DFT results

formula & symmetry & case & method & remark & result \\
\hline
MnSiGe & Fmm2, orthorhombic & - & DFT (PBEsol) & - & density of states within about 0.4 eV of the Fermi level 0.376 states/eV per atom; spin polarisation near the Fermi level 60.54 %; largest spin moment on one atom 1.074 μB; magnetocrystalline anisotropy (positive for an easy axis) 0.013 meV/atom; magnetocrystalline anisotropy per volume (positive for an easy axis) 0.166 MJ/m³; orbital moment of the most magnetic element 0.003 μB \\
cobalt distannide & I4/mcm, tetragonal & palladium-for-cobalt substitution (Pd_Co), on 1 of 8 sublattice sites & SOGGA11 & - & density of states within about 0.4 eV of the Fermi level 0.515 states/eV per atom \\
A15 IrMo3 & - & lead-for-iridium substitution (Pb_Ir), Pb doping level: 12.5% & OFR2 & - & density of states within about 0.4 eV of the Fermi level 1.036 states/eV per atom \\
ordered Sn0.3Ge0.7 & I-4m2, tetragonal & - & DFT (PBEsol) & - & density of states within about 0.4 eV of the Fermi level 0.124 states/eV per atom \\
Pt-In compound Pt2In3 & P-3m1, trigonal & aluminum-for-platinum substitution (Al_Pt), on 1 of 12 sublattice sites & DFT (PBEsol) & - & density of states within about 0.4 eV of the Fermi level 0.258 states/eV per atom \\
Ti-Au compound TiAu4 & C2/m, monoclinic & lead-for-gold substitution (Pb_Au), on 1 of 24 sublattice sites & optB88-vdW & - & density of states within about 0.4 eV of the Fermi level 0.786 states/eV per atom \\
Sr-Ag-Ga compound Sr2Ag5Ga3 & P-4m2, tetragonal & neutral gallium on the silver site (Ga_Ag) (site 2 of 4), supercell of 30 atoms & hybrid DFT (HSE06) & - & density of states within about 0.4 eV of the Fermi level 0.331 states/eV per atom \\
cubic perovskite strontium ferrate(IV) & Pm-3m, cubic & copper-for-iron substitution (Cu_Fe), on 1 of 8 sublattice sites & DFT (r2SCAN) & doubtful & density of states within about 0.4 eV of the Fermi level 0.152 states/eV per atom; spin polarisation near the Fermi level 16.54 %; net spin moment of the cell 25.15 μB; largest spin moment on one atom 3.240 μB \\
V2Al & I4/mmm & - & DFT (PBEsol) & - & density of states within about 0.4 eV of the Fermi level 0.997 states/eV per atom \\
Au-In-Sn-Bi compound Au5In5Sn2Bi3 & R3m, rhombohedral & platinum-for-gold substitution (Pt_Au) (next to 3 Bi, 2 In and 3 Sn), Pt doping level: 20% & r²SCAN+SOC & - & density of states within about 0.4 eV of the Fermi level 0.364 states/eV per atom \\
platinum nickel silicide PtNi3Si2 & P4mm, tetragonal & - & optB86b-vdW & - & density of states within about 0.4 eV of the Fermi level 0.247 states/eV per atom \\
La-Ru-Ir-Pt compound La8RuIrPt2 & P2/m, monoclinic & neutral platinum vacancy (V_Pt), supercell of 24 atoms & hybrid DFT (HSE06) & - & density of states within about 0.4 eV of the Fermi level 0.905 states/eV per atom \\
tantalum molybdenum nitride Ta2MoN3 & P-6m2, hexagonal & carbon-for-nitrogen substitution (C_N) (next to 6 Ta), on 1 of 12 sublattice sites & HISS & - & density of states within about 0.4 eV of the Fermi level 0.167 states/eV per atom \\
scandium platinum phosphide ScPt5P & P4/mmm, tetragonal & neutral scandium vacancy (V_Sc), supercell of 28 atoms & DFT-LDA & - & density of states within about 0.4 eV of the Fermi level 0.391 states/eV per atom \\
CuSbF6 & Fm-3m & - & DFT (PBEsol) & - & density of states within about 0.4 eV of the Fermi level 0.305 states/eV per atom; spin polarisation near the Fermi level -32.98 %; largest spin moment on one atom 0.168 μB \\
lanthanum palladium silver phosphide La2Pd3AgP4 & P-4m2, tetragonal & neutral palladium vacancy (V_Pd) (4-fold site), supercell of 40 atoms & v2-sregTM & - & density of states within about 0.4 eV of the Fermi level 0.335 states/eV per atom \\